DFT results

Li2AcPO (Cmcm) / r²SCAN / E_f: -1.87 eV per atom
tetragonal PaBaCsO₄ (No. 107) / r²SCAN / E_f: -3.20 eV per atom